crystal & case & theory & remark & result \\
\hline
NH2N(ads) → NHN(ads) + H(ads) on the Mo(321) surface & - & harmonic transition-state theory on RPBE//rev-vdW-DF2 & - & log10 of the forward rate constant in s⁻¹ (200 °C) 1.9; log10 of the forward rate constant in s⁻¹ (300 °C) 3.9; log10 of the forward rate constant in s⁻¹ (400 °C) 5.3; log10 of the backward rate constant in s⁻¹ (300 °C, per site at unit coverages) -1.5 \\
O-O bond scission in adsorbed O2 to give 2 O* on Ru(10-15) & - & harmonic transition-state theory on rev-vdW-DF2 & this method missed its lab check on barriers; it probably has a faster way to split & log10 of the forward rate constant in s⁻¹ (200 °C) 13.0; log10 of the forward rate constant in s⁻¹ (300 °C) 13.0; log10 of the forward rate constant in s⁻¹ (400 °C) 13.0; log10 of the backward rate constant in s⁻¹ (300 °C, per site at unit coverages) -17.8; log10 of the reaction probability per collision from the gas (300 °C) 0.0 \\
reaction Cu(iPr-amd)* + O* → Cu* + CH3CH(CH3)NC(CH3)(O)NCH(CH3)CH3* on Cu(111) & iPr-amd: N,N'-diisopropylacetamidinate & harmonic transition-state theory on RPBE//rev-vdW-DF2 & - & log10 of the forward rate constant in s⁻¹ (200 °C, per site at unit coverages) -11.6; log10 of the forward rate constant in s⁻¹ (300 °C, per site at unit coverages) -7.4; log10 of the forward rate constant in s⁻¹ (400 °C, per site at unit coverages) -4.6; log10 of the backward rate constant in s⁻¹ (300 °C, per site at unit coverages) 10.4 \\
elementary step acac* + H2O2* -> Hacac* + OOH* on the Ir(111) surface & Hacac: acetylacetone (enol), acac: acetylacetonate & harmonic transition-state theory on rev-vdW-DF2 & this method missed its lab check on barriers; a lower minimum lies just before the saddle & log10 of the forward rate constant in s⁻¹ (200 °C, per site at unit coverages) 12.2; log10 of the forward rate constant in s⁻¹ (300 °C, per site at unit coverages) 12.4; log10 of the forward rate constant in s⁻¹ (400 °C, per site at unit coverages) 12.6 \\
the reaction Ir(CH3NC(CH2)NCH3)(CO)2* → Ir(CO)2* + CH3NC(CH2)NCH3* on Si-terminated IrSi(011) (axes b < a < c) & - & harmonic transition-state theory on RPBE//rev-vdW-DF2 & - & log10 of the forward rate constant in s⁻¹ (200 °C) 9.8; log10 of the forward rate constant in s⁻¹ (300 °C) 10.4; log10 of the forward rate constant in s⁻¹ (400 °C) 10.8; log10 of the backward rate constant in s⁻¹ (300 °C, per site at unit coverages) 5.0 \\
reaction H2O* → OH* + H* on Si-terminated CoSi2(111) precovered with 5.4 SiCl per nm² & cell cross-section 1.12 nm^2 & harmonic transition-state theory on RPBE//rev-vdW-DF2 & - & log10 of the forward rate constant in s⁻¹ (200 °C) 9.6; log10 of the forward rate constant in s⁻¹ (300 °C) 10.2; log10 of the forward rate constant in s⁻¹ (400 °C) 10.6; log10 of the backward rate constant in s⁻¹ (300 °C, per site at unit coverages) 5.3 \\
CH3CHCH2* → CH2CHCH2* + H* on Co/Si-terminated CoSi(100) & - & harmonic transition-state theory on r2SCAN+rVV10//rev-vdW-DF2 & the same calculation in rev-vdW-DF2 missed its lab check on barriers; the slab's lower magnetic state isn't used & log10 of the forward rate constant in s⁻¹ (200 °C) 7.7; log10 of the forward rate constant in s⁻¹ (300 °C) 8.5; log10 of the forward rate constant in s⁻¹ (400 °C) 9.0; log10 of the backward rate constant in s⁻¹ (300 °C, per site at unit coverages) 8.6; log10 of the reaction probability per collision from the gas (300 °C) 0.0 \\
breakdown of Co(C2H5)Cl already adsorbed on Al/Co-terminated CoAl(110) into CoCl* and C2H5* & - & harmonic transition-state theory on r2SCAN+rVV10//rev-vdW-DF2 & the same calculation in rev-vdW-DF2 missed its lab check on barriers; the energy of spin polarization is rev-vdW-DF2's; the program warned about an electronic state; may be too high, as its change with spin is borrowed; the slab's lower magnetic state isn't used & log10 of the forward rate constant in s⁻¹ (200 °C) 9.8; log10 of the forward rate constant in s⁻¹ (300 °C) 10.2; log10 of the forward rate constant in s⁻¹ (400 °C) 10.5; log10 of the backward rate constant in s⁻¹ (300 °C, per site at unit coverages) 7.2 \\